Calculated properties

With PBEsol, we obtain for CuWTi2 [P4/mmm, #123] a density of states within about 0.2 eV of the Fermi level of 0.952 states/eV per atom, a mean Fermi velocity of 3.375 10⁵ m/s, a shear modulus (Hill average) of 60.06 GPa, a Young's modulus (Hill average) of 160.5 GPa, an elastic constant C11 of 243.8 GPa and an elastic constant C12 of 153.9 GPa.
With PBEsol, we obtain for ZrHf3C2N2 [P4/mmm, #123] a density of states within about 0.2 eV of the Fermi level of 0.218 states/eV per atom.
Calculations on RuLaGe3 [I4mm, #107] with r2SCAN+rVV10 yield a density of states within about 0.2 eV of the Fermi level of 0.370 states/eV per atom.
With HSE06, we obtain for AgCo2Sc [P4/mmm, #123] a density of states within about 0.2 eV of the Fermi level of 0.327 states/eV per atom, a spin polarisation near the Fermi level of -35.74 % and a largest spin moment on one atom of 1.622 μB.